crystal; system; method; ionisation energy [eV]
MoS2; two-dimensional crystal, two layers, turned 180°, S over S; LDA; 5.75
InGaSSe; two-dimensional crystal; revPBE+D3(BJ); 5.76